Computed values

LaRu2B2 (space group Fddd)
functional: HSE
lowest optical-branch frequency at the BZ center (negative for an imaginary mode): 81.26 1/cm

BaNi2Si2 (space group C2/m, no. 12)
functional: OFR2
N(E) within ~0.2 eV of E_F: 0.389 states/eV per atom

Ta5Rh (space group C2/m, no. 12)
functional: r²SCAN
lowest optical-branch frequency at the BZ center (negative for an imaginary mode): 113.9 1/cm

TaGeP (space group P4/nmm, no. 129)
functional: r²SCAN
density ρ: 9.904 g cm⁻³
⟨d_NN⟩: 2.564 Å
unit-cell parameter a: 3.504 Å
unit-cell parameter c: 7.771 Å
average Ge-site bond length (8 nearest neighbors): 2.610 Å

Ta3Au (space group Cmmm, no. 65)
functional: PET-OMat-S (machine-learned potential)
formation energy from the elements: -0.1 eV per atom

W2Mo2SeS7 (space group P1)
functional: HLE17
directional harmonic mean hole mass ⟨1/m_h*⟩⁻¹: 0.864 m_e

MgRuIrGa (space group F-43m, no. 216)
functional: GGA-PBEsol
mean atomic volume: 14 Å^3/atom

TiV2MoO6 (space group R3, no. 146), -1.2% biaxial strain in the (11-20) plane
functional: GGA-PBEsol
lowest optical-branch frequency at the BZ center (negative for an imaginary mode): 140.8 1/cm

MgHgTe2 (space group P3m1, no. 156)
functional: GGA-PBEsol
mean atomic volume: 34 Å^3/atom

ZrTi2N (space group C2/m, no. 12)
functional: r²SCAN
unit-cell parameter a: 4.663 Å
cell parameter along the b axis: 8.492 Å
unit-cell parameter c: 3.059 Å
density ρ: 5.510 g cm⁻³
⟨d_NN⟩: 2.119 Å
mean N–neighbor distance (4 nearest neighbors): 2.048 Å

strontium metavanadate (SrV2O6) (space group C2/m, no. 12), +2.4% biaxial strain in the (010) plane
functional: r²SCAN
low-frequency dielectric constant: 18

SbTlF6 (space group R-3)
functional: TPSSh
remark: doubtful: it relaxed to a cell whose proportions differ from the given one's by over 8%
mean atomic volume: 22 Å^3/atom

MoPt3Zn2 (space group P4/mmm, no. 123)
functional: PET-OMat-S (machine-learned potential)
compression modulus: 192 GPa

Cu3CeBi2 (space group P-3m1, no. 164)
functional: GGA-PBEsol
lowest optical-branch frequency at the BZ center (negative for an imaginary mode): 39.79 1/cm

Mg2Zn3SSe4 (space group R3m), -1.6% biaxial strain in the (10-10) plane
functional: GGA-PBEsol
mean atomic volume: 23 Å^3/atom

Ta2Fe2Ir3Rh (space group Fmmm)
functional: MACE-MPA-0 (machine-learned potential)
mean atomic volume: 14 Å^3/atom